Simulation summary

1. S_As at the Au(001)/GaAs(001) interface, areal density 1.56 × 10¹⁴ cm⁻²: DFT-HSE06 (remark: a coarse k-mesh; a lone dopant may differ; an idealized interface; the same calculation in r2SCAN failed its lab check on Si and Ge) ΔφBn, doped minus clean interface -0.35 eV
2. Sb substituting for Si at the C49-TiSi2(021)/Si(110) interface, areal density 1.19 × 10¹⁴ cm⁻²: DFT-r2SCAN (remark: an idealized interface; this method failed its lab check) ΔφBn, doped minus clean interface -0.13 eV
3. W substituting for Ti at the C49-TiSi2(010)/Si(001) interface, areal density 1.69 × 10¹⁴ cm⁻²: DFT-HSE06 (remark: an idealized interface; the same calculation in r2SCAN failed its lab check) ΔφBn, doped minus clean interface -0.04 eV
4. TiGe2(010)/Ge(001) contact with B dopant atoms on interfacial Ge sites, areal density 1.24 × 10¹⁴ cm⁻²: DFT-r2SCAN (remark: another sort of site lies lower; the Fermi level reaches a band edge; an idealized interface; this method failed its lab check) ΔφBn, doped minus clean interface -0.01 eV
5. substitutional In on the Si site at the C54-TiSi2(010)/Si(001) interface, areal density 1.35 × 10¹⁴ cm⁻²: DFT-HSE06 (remark: an idealized interface; the same calculation in r2SCAN failed its lab check) ΔφBn, doped minus clean interface 0.03 eV
6. PdSi(001)/Si(111) contact with As dopant atoms on interfacial Si sites, areal density 1.3 × 10¹⁴ cm⁻²: DFT-r2SCAN (remark: an idealized interface; this method failed its lab check) ΔφBn, doped minus clean interface 0.04 eV
7. H as an interstitial at the interface of Al(001) on Si(001), 1.69×10¹⁴ per cm²: DFT-HSE06 (remark: an idealized interface; the same calculation in r2SCAN failed its lab check) ΔφBn, doped minus clean interface 0.00 eV
8. P in place of Si at the interface of ZrSi2(010) on Si(001), 1.69×10¹⁴ per cm²: DFT-HSE06 (remark: an idealized interface; the same calculation in r2SCAN failed its lab check) ΔφBn, doped minus clean interface -0.05 eV
9. Te substituting for As at the Al(001)/GaAs(001) interface, As-terminated, areal density 1.56 × 10¹⁴ cm⁻²: DFT-HSE06 (remark: an idealized interface; the same calculation in r2SCAN failed its lab check on Si and Ge) ΔφBn, doped minus clean interface -0.34 eV
10. S in place of Si at the interface of C54-TiSi2(010) on Si(001), 0.67×10¹⁴ per cm²: DFT-r2SCAN (remark: an idealized interface; this method failed its lab check) ΔφBn, doped minus clean interface -0.01 eV
11. Sc in place of Ti at the interface of C54-TiSi2(311) on Si(111), 1.3×10¹⁴ per cm²: DFT-HSE06 (remark: an idealized interface; the same calculation in r2SCAN failed its lab check) ΔφBn, doped minus clean interface -0.08 eV
12. H as an interstitial at the interface of WSi2(110) on Si(111), 1.95×10¹⁴ per cm²: DFT-r2SCAN (remark: another sort of site lies lower; a nearly equal site gives another shift; a lone dopant may differ; an idealized interface; this method failed its lab check) ΔφBn, doped minus clean interface -0.17 eV
13. TiN(111) contact to Si(111) with aluminum substituted for silicon at the interface, areal density 1.95 × 10¹⁴ cm⁻²: DFT-r2SCAN (remark: a lone dopant may differ; an idealized interface; this method failed its lab check) ΔφBn, doped minus clean interface 0.11 eV
14. Cl as an interstitial at the interface of TiSi(010) on Si(110), 0.8×10¹⁴ per cm²: DFT-r2SCAN (remark: another sort of site lies lower; an idealized interface; this method failed its lab check) ΔφBn, doped minus clean interface 0.05 eV
15. Si_In at the TiN(001)/InP(001) interface, areal density 1.43 × 10¹⁴ cm⁻²: DFT-HSE06 (remark: the Fermi level reaches a band edge; a coarse k-mesh; an idealized interface; the same calculation in r2SCAN failed its lab check on Si and Ge) ΔφBn, doped minus clean interface -0.50 eV
16. Ge in place of Si at the interface of CoSi2(110) on Si(110), 0.8×10¹⁴ per cm²: DFT-r2SCAN (remark: an idealized interface; this method failed its lab check) ΔφBn, doped minus clean interface 0.00 eV
17. As in place of Si at the interface of CoSi2(111) on Si(111), type B, 1.95×10¹⁴ per cm²: DFT-r2SCAN (remark: an idealized interface; this method failed its lab check) ΔφBn, doped minus clean interface -0.24 eV
18. MoSi2(001)/Si(110) contact with S dopant atoms on interfacial Si sites, areal density 0.8 × 10¹⁴ cm⁻²: DFT-r2SCAN (remark: an idealized interface; this method failed its lab check) ΔφBn, doped minus clean interface -0.04 eV
19. interfacial Mg occupying the Ga site at the Pd(001)/GaN(0001) contact, areal density 0.71 × 10¹⁴ cm⁻²: DFT-r2SCAN (remark: an idealized interface; this method failed its lab check on Si and Ge) ΔφBn, doped minus clean interface 0.06 eV
20. Zr in place of Co at the interface of CoSi2(001) on Si(001), with half a plane of Co, 1.69×10¹⁴ per cm²: DFT-HSE06 (remark: another sort of site lies lower; a lone dopant may differ; an idealized interface; the same calculation in r2SCAN failed its lab check) ΔφBn, doped minus clean interface -0.57 eV
21. Ga_Ge or Ga_Si substitutional defect at the NiSi0.5Ge0.5(010)/Si0.5Ge0.5(001) interface, areal density 1.62 × 10¹⁴ cm⁻²: DFT-r2SCAN (remark: the Fermi level reaches a band edge; an idealized interface; this method failed its lab check) ΔφBn, doped minus clean interface 0.02 eV
22. S in place of Ge at the interface of Al(001) on Ge(001), 1.55×10¹⁴ per cm²: DFT-r2SCAN (remark: another sort of site lies lower; an idealized interface; this method failed its lab check) ΔφBn, doped minus clean interface -0.08 eV
23. interstitial F at the Mo(110)/4H-SiC(0001) interface, areal density 0.61 × 10¹⁴ cm⁻²: DFT-r2SCAN (remark: another sort of site lies lower; an idealized interface; this method failed its lab check on Si and Ge) ΔφBn, doped minus clean interface -0.05 eV
24. HfN(111)//GaN(0001) interface, C on N site, areal density 2.85 × 10¹⁴ cm⁻²: DFT-r2SCAN (remark: carriers limit the shift; a lone dopant may differ; an idealized interface; this method failed its lab check on Si and Ge) ΔφBn, doped minus clean interface 0.07 eV